First-principles data

## SnHf2 in I4/mcm
HSE06 hybrid DFT results
remark: doubtful: it includes the strain energy of another functional's geometry
ΔH_f: -0.4 eV per atom

## TaAgS3 in Cmcm
HSE06 hybrid DFT results
remark: doubtful: it includes the strain energy of another functional's geometry
ΔH_f: -0.8 eV per atom

## Mg3Pt4Zn in I4/mmm
r2SCAN+D3(BJ)-ATM results
ΔH_f: -0.9 eV per atom

## VZrSb in I4/mmm
r2SCAN+SOC results
ΔH_f: -0.5 eV per atom

## K3Na3Sb2AsH3 in R3
DFT (PBEsol) results
ΔH_f: -0.3 eV per atom

## PdY3Mg3Si2 in P-62m
SCAN results
remark: doubtful: it includes the strain energy of another functional's geometry
ΔH_f: -0.8 eV per atom

## La5Te in P4/mmm
PET-OMat-S (machine-learned potential) results
ΔH_f: -0.4 eV per atom

## AlZr2N in R3m
r2SCAN meta-GGA results
ΔH_f: -1.2 eV per atom

## ordered In0.875Al0.125 in P-6m2
HSE06 hybrid DFT results
remark: doubtful: it includes the strain energy of another functional's geometry
ΔH_f: 0.1 eV per atom

## La2ScAg3 in P4/mmm
WC results
ΔH_f: -0.3 eV per atom

## MgYSn2 in I4/mmm
MS-PBEl results
remark: doubtful: it includes the strain energy of another functional's geometry
ΔH_f: -0.5 eV per atom

## Ru3Ti5 in P4/mmm
DFT (PBEsol) results
ΔH_f: -0.6 eV per atom

## Bi2Sb4As3Se3 in P-1
MACE-MPA-0 (machine-learned potential) results
ΔH_f: -0.1 eV per atom

## ZrSrTeO6 in P312
OFR2 results
ΔH_f: -2.4 eV per atom

## Sb2Se3 (antimony selenide) in P21/m
MACE-MPA-0 (machine-learned potential) results
remark: doubtful: it relaxed to a cell whose proportions differ from the given one's by over 8%
ΔH_f: -0.3 eV per atom
expt.: Sb2Se3 (phase not stated): formation enthalpy -133 kJ/mol (298.15 K, derived from enthalpy of mixing at 935 K, liquid mixing calorimetry)

## SnInAg10 in C2/m
r2SCAN+SOC results
ΔH_f: 0.0 eV per atom